Computed values

According to MACE-MPA-0 (machine-learned potential), SrPbHgO<sub>2</sub>ICl in Cm, #8 has a lowest optical phonon frequency at Γ (imaginary shown as negative) of 44.53 cm⁻¹. According to GGA-PBEsol, the Ta-Al compound Ta<sub>8</sub>Al in I4/mmm, #139 has a lowest optical phonon frequency at Γ (imaginary shown as negative) of 62.69 cm⁻¹. According to r²SCAN, PtPdCd in C2/m (on the lattice of PtPdIn) has a lowest optical phonon frequency at Γ (imaginary shown as negative) of 81.49 cm⁻¹. At the GGA-PBEsol level, AlFeO3 in Amm2 (remark: not the ground state; doubtful) shows a lowest optical phonon frequency at Γ (imaginary shown as negative) of 110.3 cm⁻¹. According to MACE-MPA-0 (machine-learned potential), CsSnBr3 in I4/mcm has a lowest optical phonon frequency at Γ (imaginary shown as negative) of -31.93 cm⁻¹. At the MACE-MPA-0+D3(BJ) (machine-learned potential) level, C2BiO3 in C2/m shows a lowest optical phonon frequency at Γ (imaginary shown as negative) of 49.53 cm⁻¹. According to optB88-vdW, ordered Ge<sub>0.6</sub>Si<sub>0.4</sub> in I4<sub>1</sub>/amd, #141 has a lowest optical phonon frequency at Γ (imaginary shown as negative) of 64.99 cm⁻¹. At the PET-OMat-S (machine-learned potential) level, niobium carbide (NbC) in Cmcm, #63 shows a lowest optical phonon frequency at Γ (imaginary shown as negative) of 175.0 cm⁻¹.